Simulation summary

amorphous phase of In-Ga-Zn-O with 1:3:6 cation stoichiometry, O atom (bonded to 4 Zn; 3.49 Å from the defect) at an O vacancy holding one H (charge -1; as H on metal; the missing O was bonded to 1 Ga and 3 Zn; nearest metals Zn at 1.5 Å, Ga at 1.7 Å, Zn at 2.0 Å, Zn at 2.3 Å and Ga at 3.4 Å) by HSE06 on r2SCAN geometries (remark: such values missed their lab check; a learned potential made the glass; metals trap two of the electrons, and in HSE06 such forms are almost never as stable as charge +1) → C_Q(¹⁷O) 2.00 MHz
amorphous phase of In-Ga-Zn-O with 1:2:1 cation stoichiometry, O atom (bonded to 1 In and 2 Ga; 3.41 Å from the defect) at interstitial H (charge -1; as H on metal; nearest metals Ga at 1.6 Å, Zn at 2.1 Å, In at 2.8 Å, Zn at 3.0 Å and Zn at 3.2 Å) by r²SCAN (remark: such values missed their lab check; a learned potential made the glass; usually not the lowest form at this charge) → C_Q(¹⁷O) 5.72 MHz, quadrupolar asymmetry parameter ηQ 0.49
In-Zn-O in the amorphous phase (In:Zn at. ratio 1:5), O atom (bonded to 4 Zn at 1.92 to 2.12 Å), defect-free quenched configuration #6 by HSE06 on r2SCAN geometries (remark: such values missed their lab check; a learned potential made the glass; the sign means little, as η is near 1) → C_Q(¹⁷O) -2.11 MHz
amorphous Ga-Zn oxide (Ga:Zn = 2:1), O atom (bonded to 2 Ga and 1 Zn; 3.67 Å from the defect) at an O vacancy (charge +2; the missing O was bonded to 2 Ga and 1 Zn; nearest metals Zn at 2.2 Å, Ga at 2.9 Å, Ga at 3.4 Å, Ga at 3.4 Å and Zn at 3.4 Å) by LAK on r2SCAN geometries (remark: such values missed their lab check; a learned potential made the glass; includes a lasting rearrangement of the glass) → C_Q(¹⁷O) 4.87 MHz